Computed values

formula, symmetry, theory, remark, "energy of mixing ΔE_mix (reference states: Ga3PO7 and Ga3BiO7, both in space group R3m) [meV atom⁻¹]"
Ga6BiPO14, No. 160, GFN1-xTB (tight binding), doubtful: the cell and its end members may not have kept one structure, 9.940